compound & symmetry & method & remark & energy of mixing ΔE$_{mix}$ (reference states: CaMnRhP$_{2}$ and CaMnRhAs$_{2}$, both in space group I$\bar{4}$m2) [meV per atom] \\
\hline
orthorhombic CaMnRhAsP & #44 & optB86b-vdW & doubtful: it includes the strain energy of another functional's geometry & -1.872 \\